compound & space group & system & theory & remark & magnetic moment per atom [Bohr magnetons per atom] \\
\hline
tetragonal FeIr4In3 & P4/mmm & - & GAM & doubtful: it relaxed to a cell whose proportions differ from the given one's by over 8% & 0.60 \\
CuV2O6 & P-1 & +2% uniaxial strain along [001] & PBEsol+SOC & - & 0.11 \\
tetragonal Ti3Co2Cu2 & I4/mmm & pressurized to 3 GPa & PBEsol & doubtful & 0.09 \\
ReCo2Si & Fm-3m & - & HSE06 & - & 1.24 \\
BaRhSO6 & P312 & +0.75% shear strain between [0001] and [11-20] & HSE06 & - & 0.11 \\
monoclinic MnFe4Ni3 & C2 & - & HSE06 & - & 2.24 \\
tetragonal SrFe2Se4 & I4/m & - & r2SCAN & - & 0.86 \\
ScNb4Fe5 & P4/mmm & +2.4% uniaxial strain along [100], other dimensions held & PBEsol & - & 0.30 \\
Rh7Ni2 & P-31m & - & HISS & - & 1.34 \\
rhombohedral PbMoF6 & R-3m & - & r2SCAN & - & 0.25 \\
FeRh2In & P4/mmm & - & WC & - & 1.05 \\
MgMnSe2 & P-4m2 & +1% biaxial strain in the (001) plane & AM05 & - & 1.25 \\
cubic Ba2UMnS6 & Fm-3m & +1.5% [110] uniaxial strain, lateral dimensions fixed & LDA+U & - & 0.50 \\
Ba2OsCoO6 & Fm-3m & - & PBEsol+SOC & not the ground state & 0.38 \\
tetragonal CaNiO2 & P4/mmm & - & r2SCAN & - & 0.15 \\
hexagonal ordered W0.5Mo0.5Co3 & P-6m2 & - & WC & - & 0.22 \\
tetragonal Gd2NiAl4Si2 & I4/mmm & - & PBEsol+SOC & - & 1.55 \\
tetragonal Fe4Co2PdNi & P4mm & pressurized to 2 GPa & LDA & - & 1.89 \\
tetragonal La3V2O7 & I4/mmm & - & AM05+SOC & not the ground state & 0.26 \\
V2ReS4Se2 & P3m1 & on the lattice of Ta2ReS4Se2 & optB88-vdW & - & 0.20 \\
tetragonal GdPd2Si2 & I4/mmm & -3% [001] uniaxial strain & optPBE-vdW & - & 1.41 \\
rhombohedral Cu4Co8Sn3Si & R-3m & pressurized to 2 GPa & r2SCAN & - & 0.47 \\
UPt4B & P6/mmm & +1% biaxial strain in the (11-20) plane & LDA & - & 0.34 \\
tetragonal KMn4As3 & P4/mmm & - & PBEsol+SOC & - & 1.79 \\